Within r2SCAN+rVV10, Ba4As3 (I-43d) is found to have an electrons per atom (filled shells, Ba 5p) of 6.0, a band centre from the Fermi level (filled shells, Ba 5p) of -12.87 eV, an electrons per atom (filled shells, As 4s) of 1.8, a band centre from the Fermi level (filled shells, As 4s) of -8.77 eV, an electrons per atom (filled shells, As 4p) of 4.8 and a band centre from the Fermi level (filled shells, As 4p) of -0.74 eV.
Mg₄ZnGa (R3̄m, rhombohedral) was studied in r²SCAN, where its electrons per atom (filled shells, Zn 3d) equals 10, its band centre from the Fermi level (filled shells, Zn 3d) equals -7.47 eV, its electrons per atom (filled shells, Ga 4s) equals 1.7, its band centre from the Fermi level (filled shells, Ga 4s) equals -6.27 eV, its electrons per atom (filled shells, Ga 4p) equals 3.9 and its band centre from the Fermi level (filled shells, Ga 4p) equals -1.89 eV.